- AuCaGe (space group P63/mmc): r2SCAN density 7.63 g/cm³, cohesive energy 3.85 eV/atom, states at Fermi level 0.405 per eV per atom